## Co2BaS3 [Cmcm], substitutional arsenic impurity at the sulfur site (As_S) (4-fold site), 1 in every 12 substituted
HSE03 results
remark: doubtful: the result may owe much to the strain of another method's geometry
net spin moment of the cell: 19 μB
largest spin moment on one atom: 2.307 μB

## Y3PdZn3Ge2 [P-62m], (10-10) surface, 17.8 Å film
DFT (PBEsol) results
density of states within about 0.2 eV of the Fermi level: 0.474 states/eV per atom

## MnTe2S6 [C2/m], neutral fluorine at an interstitial site (F_i), calculated in a cell of 27 atoms
BEEF-vdW results
net spin moment of the cell: 10 μB
largest spin moment on one atom: 3.533 μB

## ω-WB2, substitutional nickel impurity at the tungsten site (Ni_W), 1 in every 16 substituted
MACE-MPA-0 (machine-learned potential) results
substitution energy: 1.03 eV

## Ru2IrCo [P-6m2]
SevenNet-l3i5 (machine-learned potential) results
energy of formation: 0.07 eV per atom

## ordered W0.2Mo0.8S0.8Se1.2, substitutional arsenic impurity at the sulfur site (As_S) (site 4 of 4) in a sheet, 25% As doping
DFT (PBEsol) results
remark: doubtful
net spin moment of the cell: 0.203 μB
largest spin moment on one atom: 0.054 μB

## AgAu2Mn [I-4m2], (100) surface, 4.0-Å-thick slab
DFT-LDA results
remark: doubtful
density of states within about 0.2 eV of the Fermi level: 0.503 states/eV per atom
spin polarisation near the Fermi level: -41.53 %

## WTaGe [P-62m]
HSE06 hybrid DFT results
density of states within about 0.2 eV of the Fermi level: 0.231 states/eV per atom

## InAuSc [P63/mmc], (11-20) surface, 9.5-Å-thick slab
HISS results
remark: doubtful: it includes the strain energy of another functional's geometry
surface energy: 1.20 J/m²

## Ni3B [Cmcm], substitutional cobalt impurity at the nickel site (Co_Ni) (14-fold site), 1 in every 18 substituted
HSEsol results
density of states within about 0.4 eV of the Fermi level: 0.375 states/eV per atom
spin polarisation near the Fermi level: -4.90 %
net spin moment of the cell: 2.473 μB
largest spin moment on one atom: 1.891 μB

## AuLuSi [P-6m2], (11-20) surface, 4.3-Å-thick slab
DFT (PBEsol) results
surface energy: 1.59 J/m²

## Ti4C3Ge [P63/mmc]
AM05 results
density of states within about 0.4 eV of the Fermi level: 0.278 states/eV per atom